DFT results

DyPtIn (P-62m) by DFT-r2SCAN → electric field gradient (EFG) Vzz at indium nuclei 3.47 ×10²¹ V/m², In-site field-gradient asymmetry parameter 0.91, size of the In NMR quadrupolar coupling CQ 64.7 MHz, maximum indium nuclear quadrupole resonance (NQR) frequency 10.0 MHz
K2CuMnSe4 (Fddd) by r²SCAN+rVV10 → electric field gradient (EFG) Vzz at potassium nuclei 0.65 ×10²¹ V/m², K-site field-gradient asymmetry parameter 0.94, size of the K NMR quadrupolar coupling CQ 0.947 MHz, maximum potassium nuclear quadrupole resonance (NQR) frequency 0.539 MHz, electric field gradient (EFG) Vzz at copper nuclei -0.37 ×10²¹ V/m², Cu-site field-gradient asymmetry parameter 0.07